First-principles data

| compound | symmetry | theory | result |
|---|---|---|---|
| YAcNb2O8 | I-4 | r²SCAN+rVV10 | formation energy -3.46 eV per atom |
| Ta2V3Ga | Amm2 | DFT (r2SCAN) | volume 15.1 Å³ per atom |
| Au2BrCl | P4_2cm | r²SCAN+rVV10 | volume 25.8 Å³ per atom |
| LuZn3 | Pnma | DFT (r2SCAN) | root-mean-square Fermi velocity 5.43 10⁵ m/s; ratio of the middle to the lowest plasma frequency 1.2 |
| TcBe2 | P-62m | DFT (r2SCAN) | formation energy 0.36 eV per atom |
| WMoO6 | P2_1/m | hybrid DFT (HSE06) | theoretical band gap 0.00 eV |
| Cs2TiS3 | Cmcm | DFT (r2SCAN) | electronic permittivity 4.64; lowest optical vibration at Γ 40 cm⁻¹; highest vibration at Γ, with the longitudinal shift 473 cm⁻¹; mean frequency of the polar vibrations 108 cm⁻¹ |
| Ca2N | P-3m1 | r²SCAN+rVV10 | density 2.19 g/cm³; energy above competing phases -75 meV/atom; cohesive energy 4.00 eV/atom; states at Fermi level 0.25 per eV per atom |
| fluorite-type PtSn2 | - | phonons alone in r²SCAN, at 300 K | mean free path of electrons at 300 K 14.0 nm |
| BiBr3 | P2_1/c | r²SCAN+D4 | mean electron effective mass 0.71 electron masses |
| B4P4N4Se3 | C2/m | r²SCAN with independent particles and HSE06's gap, at 589 nm | birefringence at 589 nm, if that lies below the direct gap 0.099; refractive index at 589 nm, if that lies below the direct gap 2.19 |
| TaCoSi | Pnma | DFT (r2SCAN) | net magnetic moment 0.00 μB per atom |